Computed values

| compound | symmetry | system | functional | result |
|---|---|---|---|---|
| Ba2Sr2Pd | P4/mmm | - | PBEsol | resistivity times mean free path, ρλ (in the basal plane) 27.73 10⁻¹⁶ Ω m²; resistivity times mean free path, ρλ (along c) 37.80 10⁻¹⁶ Ω m²; Poisson's ratio (Hill average) 0.268; longitudinal speed of sound in a polycrystal 2.848 km/s; transverse speed of sound in a polycrystal 1.604 km/s; elastic Debye temperature 148.6 K |
| LuCuO2 | R-3m | +2% biaxial strain in the (10-10) plane | MACE-MPA-0 (machine-learned potential) | energy relative to the unstrained cell 9.249 meV/atom; mean in-plane stress, positive in tension 4.933 GPa |
| TaW3Si2C6 | P3m1 | - | HSE06 | density of states within about 0.4 eV of the Fermi level 0.370 states/eV per atom |
| Ru10TiTa | Imm2 | - | r²SCAN | mean distance from Ti to its 12 nearest neighbours 2.718 Å |
| ordered Mg0.6Zn0.4Se | I-4m2 | +3% uniaxial strain along [110], other dimensions held | HISS | calculated band gap 3.26 eV |
| Rh4Sb3AsSe4 | R3 | - | r²SCAN | electron effective mass 0.35 m_e |
| IrW3 | Pm-3n | - | r2SCAN-L | formation energy 0.01 eV/atom |
| ordered Hf0.25Zr0.5Ti0.25N | Pmm2 | - | PBEsol | formation energy -1.83 eV/atom |